According to r2SCAN meta-GGA, Au4In3Sb (space group Pmm2) has a colour CIELAB (L*) of 91, a colour CIELAB (a*) of 0.00, a colour CIELAB (b*) of 1 and a colour CIELAB (C*) of 1. According to r2SCAN+rVV10, BaRhBiSb (space group Cmcm) has a mean Bader charge (Ba) of 1.28 e, a mean Bader charge (Rh) of -0.75 e, a mean Bader charge (Bi) of 0.04 e and a mean Bader charge (Sb) of -0.57 e. At the r2SCAN meta-GGA level, MgIn4Sn (space group C2/c) shows a mean Bader charge (Mg) of 1.44 e, a mean Bader charge (In) of -0.15 e and a mean Bader charge (Sn) of -0.86 e. At the r2SCAN+SOC level, TiNbFe4 (space group F-43m) shows an orbital moments (spins along a, Ti) of -0.021 μB, an orbital moments (spins along a, Nb) of -0.008 μB and an orbital moments (spins along a, Fe) of 0.039 μB. According to r2SCAN meta-GGA, AgZn2Ga3 (space group Fddd) has an electrons per atom (filled shells, Ag 4d) of 9.7, a band centre from the Fermi level (filled shells, Ag 4d) of -5.64 eV, an electrons per atom (filled shells, Zn 3d) of 10, a band centre from the Fermi level (filled shells, Zn 3d) of -7.95 eV, an electrons per atom (filled shells, Ga 4s) of 1.3 and a band centre from the Fermi level (filled shells, Ga 4s) of -6.39 eV. According to r2SCAN meta-GGA, Ti4Zn2O (space group Fd-3m) has a formation energy of -0.97 eV per atom. According to r2SCAN meta-GGA, Nb5V2Mo4 (space group C2/m) has a width of hyperbolic range of 0.00 eV and a mean interband ε2 from 800 to 2500 nm of 44. According to r2SCAN meta-GGA, Ca3La2PuN6 (space group C2/m) has a nearest neighbours (Pu–N) of 2.08 Å, a nearest neighbours (Ca–N) of 2.51 Å and a nearest neighbours (La–N) of 2.53 Å. According to r2SCAN meta-GGA, Cu4Al3 (space group R-3) has a nearest neighbours (Cu–Al) of 2.51 Å and a nearest neighbours (Cu–Cu) of 2.54 Å. According to r2SCAN meta-GGA, NaSrCd2F8 (space group Pmmm) has a site moments (Cd) of 0.05 μB. According to r2SCAN meta-GGA, Sr2NiGa3Ge4 (space group P-4m2) has an absorption of a small sphere in water (400 to 700 nm) of 15 μm²/μm³ and an absorption of a small sphere in water (700 to 1350 nm) of 4.3 μm²/μm³. At the r2SCAN+U level, ZrVO4 (space group C2/m) shows an elastic constant (C11) of 262 GPa, an elastic constant (C12) of 100 GPa, an elastic constant (C13) of 111 GPa, an elastic constant (C22) of 239 GPa, an elastic constant (C23) of 67.1 GPa and an elastic constant (C33) of 294 GPa. According to r2SCAN+rVV10 shifted to the HSE06 gap, Ca5As8 (space group C2/m) has a theoretical onset above band gap of 0.49 eV, an onset of direct absorption at 10 per μm of 1.95 eV, a direct absorption at 589 nm of 26 per μm and an efficiency of an ideal solar cell 0.5 μm thick by direct absorption of 19.4 %. At the r2SCAN meta-GGA level, Ca5Au4Ge (space group P4/mmm) shows an interband ε2 (0.5 eV) of 59, an interband ε2 (0.75 eV) of 19, an interband ε2 (1 eV) of 15, an interband ε2 (1.25 eV) of 16, an interband ε2 (1.5 eV) of 10 and an interband ε2 (2 eV) of 3.5. At the r2SCAN meta-GGA level, Sr2P4O12·6H2O (space group P-1) shows a hole mass (at 14° from [1−10]) of 6.5 m_e, a hole mass (at 5° from c) of 9.8 m_e and a hole mass (at 22° from [110]) of 29 m_e. According to r2SCAN meta-GGA, Ba2AuIn3Sn4 (space group P-4m2) has a mean Bader basin volume (Ba) of 29.9 Å³, a mean Bader basin volume (Au) of 30.3 Å³, a mean Bader basin volume (In) of 27.9 Å³ and a mean Bader basin volume (Sn) of 32.0 Å³. According to r2SCAN+SOC, C5H12ClNO2 (space group P21) has a valence spin splitting of 21 meV, a valence spin splitting coefficient α of 0.06 eV Å and a conduction spin splitting of 0.00 meV. According to r2SCAN meta-GGA, TiPt2Zn (space group Pmmn) has a permittivity at 633 nm (ε1) of 2.4 and a permittivity at 633 nm (ε2) of 25. According to r2SCAN+rVV10, Lu2CBr2 (space group P-3m1) has a hole mass (in the ab plane) of 1.1 m_e and a hole mass (along c) of 18 m_e. At the r2SCAN+rVV10 level, CaLa5Se6 (space group C2/m) shows an interband ε2 (0.5 eV) of 36, an interband ε2 (0.75 eV) of 8.3, an interband ε2 (1 eV) of 3.6, an interband ε2 (1.25 eV) of 2.2, an interband ε2 (1.5 eV) of 2.0 and an interband ε2 (2 eV) of 2.5. At the r2SCAN+rVV10 level, Zr2TiTe4 (space group C2/m) shows an electrons per atom (filled shells, Te 5p) of 4.4 and a band centre from the Fermi level (filled shells, Te 5p) of -3.57 eV. At the r2SCAN+rVV10 shifted to the HSE06 gap level, Ag2NpI6 (space group R3) shows a refractive index at 589 nm (across c) of 2.26 and a refractive index at 589 nm (along c) of 2.41. At the r2SCAN+rVV10 level, the 119Sn Mössbauer spectrum of InSn2Sb (space group I-42d) shows an isomer shift against CaSnO3 or SnO2 (Sn) of 2.16 mm/s, a quadrupole splitting (Sn) of 1.88 mm/s, a field gradient Vzz (Sn) of -21.5 ×10²¹ V/m² and a field gradient's asymmetry (Sn) of 0.58. According to r2SCAN+rVV10, CdSnGeBr6 (space group P-31c) has a field gradient Vzz (Cd) of -0.071 ×10²¹ V/m², a field gradient's asymmetry (Cd) of 0.00, a field gradient Vzz (Sn) of 0.38 ×10²¹ V/m², a field gradient's asymmetry (Sn) of 0.00, a field gradient Vzz (Ge) of 0.59 ×10²¹ V/m² and a field gradient's asymmetry (Ge) of 0.00. At the r2SCAN meta-GGA level, TlAgHgF6 (space group P42nm) shows a states at the Fermi level of 0.078 per eV per atom. At the r2SCAN+rVV10 level, La6P5S (space group C2/m) shows an elastic constant (C46) of 20.0 GPa. At the r2SCAN meta-GGA level, Bi2CdGeO6 (space group P21/c) shows a mean Bader charge (Bi) of 1.94 e, a mean Bader charge (Cd) of 1.34 e, a mean Bader charge (Ge) of 2.44 e and a mean Bader charge (O) of -1.28 e. At the r2SCAN+U level, VF3 (space group P21/c) shows a theoretical band gap of 1.31 eV. At the r2SCAN meta-GGA level, Mg3RhIn3 (space group C2/m) shows a colour CIELAB (L*) of 85, a colour CIELAB (a*) of 0.00, a colour CIELAB (b*) of -1 and a colour CIELAB (C*) of 1. At the r2SCAN+rVV10 shifted to the HSE06 gap level, KPm2AgS4 (space group Cmcm) shows a refractive index at 589 nm (along a) of 2.56, a refractive index at 589 nm (along b) of 2.49 and a refractive index at 589 nm (along c) of 2.58. At the r2SCAN+rVV10 level, UOCl4 (space group I4/m) shows a bulk modulus of 22 GPa. At the r2SCAN+rVV10 shifted to the HSE06 gap level, RbKAgSb (space group P21/m) shows a refractive index at long wavelengths of 2.61, an electronic permittivity of 6.83, a refractive index at 589 nm of 3.34, a birefringence at long wavelengths of 0.452, a birefringence at 589 nm of 0.836 and an onset of direct absorption at 1 per μm of 2.18 eV.